DFT results

- TcNaKBr₆ (P3̄1c): r²SCAN+rVV10 Vzz(K) -0.158 ×10²¹ V/m², ηQ(K) 0.02, magnitude of the K quadrupole coupling constant 0.231 MHz, highest-frequency K NQR line 0.115 MHz, Vzz(Na) 0.31 ×10²¹ V/m², ηQ(Na) 0.01
- Te₄O₉ (R3̄): r²SCAN with spin–orbit coupling spin splitting of the valence band 0.00 meV, coefficient α of the SOC-induced valence-band spin splitting 0.00 eV Å, conduction-electron spin splitting 0.00 meV, CB spin-splitting coefficient α 0.00 eV Å
- AlKTe₂ (I4/mcm): r²SCAN+rVV10 shifted to the HSE06 gap static refractive index n(0) 2.44, clamped-ion dielectric permittivity ε(∞) 5.97, refractive index at a wavelength of 589 nm 2.62, static electronic birefringence 0.209, birefringence value (Δn) at λ = 589 nm 0.260, energy at which direct absorption first reaches 1 per micrometre 3.24 eV
- NaCl-type BiSc: r²SCAN+rVV10 N(EF) 0.16 per eV per atom
- C₈H₂₀N₂NiO₆ (P2₁/c): r²SCAN+rVV10 hull distance 96 meV atom⁻¹, energy of cohesion 4.31 eV atom⁻¹, crystallographic density Dx 1.67 g cm⁻³
- Mn₂Mo (P6₃/mmc): DFT-r2SCAN (remark: metallic, and in good metals electrons carry most of the heat) Pugh's ductility index (B/G) 1.04, longitudinal wave velocity 5.36 km s⁻¹, transverse sound velocity 3.48 km s⁻¹, mean sound speed 3.81 km s⁻¹, θ_Debye 477 K, minimum lattice thermal conductivity 1.2 W/(m·K)
- In₂NbZr₃ (Cmmm): DFT-r2SCAN occupation n_4d per Zr atom 3.0, Zr 4d-band center vs. EF (occupied states) -1.50 eV, occupation n_4d per Nb atom 4.4, Nb 4d-band center vs. EF (occupied states) -1.14 eV, occupation n_5s per In atom 1.1, In 5s-band center vs. EF (occupied states) -6.05 eV
- BePH (C2/m): r²SCAN+rVV10 hole effective mass along b 1.2 m_e, hole mass 13° off the a-axis 1.5 m_e, mh at 13° to the (001) plane normal 5.9 m_e
- AlSrSb₂ (C2/c), 121Sb Mössbauer spectroscopy: r²SCAN+rVV10 average isomer shift relative to InSb 0.51 mm/s
- C₆H₃N₃O₉ (P2₁): r²SCAN+rVV10 electron effective mass mn* (density of states) 6.8 m_e, effective density of states for electrons at T = 300 K 4.5e+20 per cm³, energy separation between the two lowest conduction bands 0.03 eV, effective mass of a hole (m*h) 2.9 m_e, hole DOS mass mdh 4.5 m_e, valence-band effective DOS at 300 K 2.4e+20 per cm³
- SnZn₄Pt₃Sr₂ (P4̄m2): DFT-r2SCAN plasma frequency 4.47 eV, root mean square (RMS) electron velocity on the Fermi surface 7.19 ×10⁵ m/s, ρλ 18.6 ×10⁻¹⁶ Ω m², ħω_p,min 2.81 eV, max. plasma freq. 5.11 eV, figure of merit ρλ along the optimal transport axis 14.3 ×10⁻¹⁶ Ω m²
- Ga₃AuHf₄ (Pmm2): DFT-r2SCAN total DOS at the Fermi energy calculated with SOC 0.65 per eV per atom